S2 Se1 Zr1 (No. 11) | HSE06+D3 | volume 21 Å³/atom
Al4 O7 Sr1 (No. 15), (111) surface | r²SCAN+rVV10 | ionization energy 5.8 eV
C2 Si1 V5 (No. 140) | DFT-PBEsol | volume 10 Å³/atom
Cu1 Ti1 Zr1 (No. 107) | DFT (r2SCAN) | volume 17 Å³/atom
Ba1 P1 Rb1 S4 (No. 62) | DFT (r2SCAN) | net magnetic moment 0.0 μB/atom
As2 Ca1 Ru2 (No. 139), (001) surface | DFT (r2SCAN) (remark: on (001), C nearest to As, O to As and Ca) | barrier to splitting adsorbed CO2 in r2SCAN 2.15 eV | barrier to splitting gaseous CO2 in r2SCAN 0.694 eV | transition-state energy for splitting CO2 in r2SCAN 0.69 eV
Sm3AlO6 (R-3) | DFT (r2SCAN) | bulk modulus 156 GPa
Mg2 Sn1 Zr1 (No. 123) | DFT (r2SCAN) | net magnetic moment 0.0 μB/atom
Hf1 S4 Sr2 (No. 61), $\mathrm{Va_{S}}^{0}$ | DFT (r2SCAN) | change of the net moment by a vacancy 0.00 μB
Al3 C8 Nb12 (No. 193), $\mathrm{Va_{Al}}^{0}$, μ_Al at the Al-rich limit | DFT (r2SCAN) | formation energy 2.9 eV
Li3 Pa1 S4 (No. 13) | hybrid DFT (HSE06) | computed least direct gap 2.80 eV
Ag2HgSnSe3S (Cm), neutral Ag vacancy | r²SCAN+rVV10 | change of the net moment by a vacancy 0.00 μB
YRu3B2 (P6/mmm) | DFT (r2SCAN) | bulk modulus 236 GPa
Fe17Ni12 (I-43m), (110) surface | DFT (r2SCAN) | surface energy 2.2 J/m2
Cu1 Mn2 O5 (No. 15), (10$\bar{1}$) surface | r²SCAN+U+rVV10 | surface energy 1.3 J/m2
langasite-type Ba$_{3}$Fe$_{3}$SbSi$_{2}$O$_{14}$ | HSE06 (on a learned potential's structures, which DFT didn't relax again where its forces were small, with any size correction from that potential's own relaxations, and in HSE06's lattice) (remark: here with no correction for the supercell's size) | migration barrier for interstitial Cu along the easiest path, by HSE06 0.589 eV
Co7 Ni2 (No. 162) | DFT (r2SCAN) | density 9.15 g/cm³ | energy above competing phases 32 meV/atom | cohesive energy 4.70 eV/atom | states at Fermi level 0.89 per eV per atom
Er1 In1 Te2 (No. 166) | DFT (r2SCAN) (remark: 4f moments left out) | net magnetic moment 0.0 μB/atom
Bi1 Cd1 Cl1 S2 (No. 62) | r²SCAN+rVV10 | density-of-states mass of the electrons 0.76 mₑ | density-of-states mass of the holes 3.18 mₑ | electrons' least distance to the next band, among the states near their edge 0.00 eV | electron mass in the lightest direction 0.21 mₑ | electron mass in the heaviest direction 3.12 mₑ | distance from the electrons' edge to the other spin's 0.00 eV
In3 Se2 Te2 (No. 166) | DFT-PBEsol | density 6.56 g/cm³ | energy above competing phases 27 meV/atom | states at Fermi level 0.18 per eV per atom
Ba1 Ge3 Ir1 (No. 107) | DFT (r2SCAN) | density 8.53 g/cm³ | energy above competing phases -20 meV/atom | cohesive energy 4.72 eV/atom | states at Fermi level 0.34 per eV per atom
face-centered tetragonal In, (100) surface | DFT (r2SCAN) | surface energy 0.4 J/m2; vs expt.: In (I4/mmm): mean surface energy = 0.63 J/m² (generally measured just below melting point)
Cd1 Hg1 Mg2 S4 (No. 121) | hybrid DFT (HSE06) | computed least direct gap 2.62 eV | computed band gap with spin-orbit coupling 2.60 eV
WCl2 (Cmce) | DFT (r2SCAN) | formation energy -0.9 eV/atom; vs expt.: formation enthalpy = -257.32 kJ/mol (single crystal, 298 K, combustion calorimetry)
C1 Lu3 Tl1 (No. 221), (310) surface | DFT (r2SCAN) | work function 3.1 eV
Cu3 Mg2 Zn1 (No. 194) | DFT (r2SCAN) | shear modulus 46 GPa | Young's modulus 119 GPa
In5 Sb3 Sn1 Te1 (No. 1) | r²SCAN+rVV10 | volume 35 Å³/atom
Pd1 Y1 Zn1 (No. 62) | r²SCAN+rVV10 | bulk modulus 101 GPa
Ga4 Ti2 Zr1 (No. 139), (101) surface | PET-MAD | adsorption energy of whole N2 by a learned potential, which relaxed the structures -0.89 eV
Ca6 Pd5 (No. 71) | DFT (r2SCAN) | bulk modulus 50 GPa
B1 Ga7 N8 (No. 8), $\mathrm{Pt_{Ga}}$ | the study of a defect (r²SCAN, against HSE06's band edges) | defect's formation energy in mid-gap, under the growth that favours it 6.03 eV
Bi1 Pd2 (No. 139), (110) surface | DFT (r2SCAN) | work function 4.4 eV